Calculated properties

With r2SCAN, we obtain for LuHf2ZrN5 (Cmc21) a formation enthalpy of -1.9 eV per atom.